Computed values

TiW2MoS2Se6 (Pmm2) by rVV10 => computed band gap 0.0 eV